Calculated properties

The As_O defect (site 5 of 5) in monoclinic silica (C2) (substituted fraction x = 1/24) was studied in DFT (LDA), where its calculated largest energy gap near the Fermi level equals 2.530 eV and its calculated electronic gap between occupied and empty levels equals 0.732 eV. Experiment gives undoped SiO2 (amorphous) a band gap of 8.9 eV (approximate).